DFT results

When an Al interstitial defect (Al_i) in amorphous O0.6La0.4 (mean over sites) is calculated with HSE06 (remark: this method missed its lab check; a learned potential made the glass; only 1 of 4 sites gave a value), the E_vert(+2→+3) referenced to the valence band maximum is 1.70 eV and the vertical (Franck–Condon) +2 → +3 transition level below the CBM is 2.97 eV.

When a La atom occupying a Zr site (LaZr) in amorphous O0.6667Zr0.3333 (mean over sites) is calculated with HSE06 (remark: this method missed its lab check; a learned potential made the glass; only 1 of 6 sites gave a value), the E_vert(-1→0) referenced to the valence band maximum is 0.05 eV and the vertical (Franck–Condon) -1 → 0 transition level below the CBM is 4.93 eV.

We ran HSE06 on holes trapped by the film itself in amorphous O0.6Ga0.4 (mean over sites) (remark: this method missed its lab check; a learned potential made the glass) and found that its E_vert(+1→0) referenced to the valence band maximum is 2.62 eV and its vertical (Franck–Condon) +1 → 0 transition level below the CBM is 1.13 eV.

When Ir on Ti's site in amorphous TiO2 (mean over sites) is calculated with HSE06 (remark: this method missed its lab check; a learned potential made the glass), the E_vert(-1→0) referenced to the valence band maximum is 1.56 eV, the vertical (Franck–Condon) -1 → 0 transition level below the CBM is 2.69 eV, the E_vert(-2→-1) referenced to the valence band maximum is 2.20 eV, the vertical (Franck–Condon) -2 → -1 transition level below the CBM is 2.04 eV, the E_vert(-3→-2) referenced to the valence band maximum is 2.49 eV and the vertical (Franck–Condon) -3 → -2 transition level below the CBM is 1.74 eV.

When a Pt atom occupying a Ta site (PtTa) in amorphous O0.7143Ta0.2857 (mean over sites) is calculated with HSE06 (remark: this method missed its lab check; a learned potential made the glass; often inside a band), the E_vert(-1→-2) referenced to the valence band maximum is 4.85 eV and the vertical (Franck–Condon) -1 → -2 transition level below the CBM is 0.04 eV.

We ran HSE06 on a P atom occupying an O site (PO) in amorphous O0.6667Si0.3333 (mean over sites) (remark: this method missed its lab check; a learned potential made the glass; HSE06 spreads holes too much in silica) and found that its E_vert(-1→0) referenced to the valence band maximum is 3.81 eV and its vertical (Franck–Condon) -1 → 0 transition level below the CBM is 3.68 eV.

We ran HSE06 on a Mn atom occupying a Ga site (MnGa) in amorphous O0.5714In0.1429Ga0.1429Zn0.1429 (mean over sites) (remark: this method missed its lab check; a learned potential made the glass) and found that its E_vert(-1→0) referenced to the valence band maximum is 1.13 eV and its vertical (Franck–Condon) -1 → 0 transition level below the CBM is 1.56 eV.

When Cd on Hf's site in amorphous HfO2 (mean over sites) is calculated with HSE06 (remark: this method missed its lab check; a learned potential made the glass; only 1 of 6 sites gave a value), the E_vert(0→-1) referenced to the valence band maximum is 5.48 eV and the vertical (Franck–Condon) 0 → -1 transition level below the CBM is 0.07 eV.